## WIr2Ga (space group P4/mmm, no. 123), at the lattice parameters of TaIr2Ga
r²SCAN results
room-temperature resistivity: 9.3 micro-ohm cm

## TiRh3 (space group P63/mmc)
GGA-PBEsol results
room-temperature resistivity: 19.3 micro-ohm cm

## TaNb2W3C3 (space group P3m1, no. 156)
GGA-PBEsol results
room-temperature resistivity: 15.7 micro-ohm cm

## SrCa3Pt (space group Pm-3m, no. 221)
r²SCAN results
room-temperature resistivity: 16.4 micro-ohm cm

## Cu3Te2 (space group P4mm, no. 99)
GGA-PBEsol results
room-temperature resistivity: 24.2 micro-ohm cm

## WPtRu (space group P4/nmm)
GGA-PBEsol results
remark: doubtful
room-temperature resistivity: 11.6 micro-ohm cm

## LaTaC2 (space group R-3m, no. 166)
GGA-PBEsol results
room-temperature resistivity: 41.3 micro-ohm cm

## TiVMoCu (space group F-43m, no. 216)
r²SCAN results
room-temperature resistivity: 38.0 micro-ohm cm